Q: What does r2SCAN give for TiCrC2 [P63/mmc, No. 194]?
A: The net magnetization is 0.00 μ_B/atom.